Simulation summary

| crystal | system | functional | remark | length of the new C-Al bond in the product [Å] |
|---|---|---|---|---|
| amorphous-state AlF3 | ligand transfer F* + Zn(C2H5)2 → C2H5* + ZnF(C2H5), which hands C2H5 to a top Al atom (originally bonded to 5 F), lateral cell area of 1.39 nm² | r2SCAN+rVV10 | one site of one small amorphous model | 1.93 |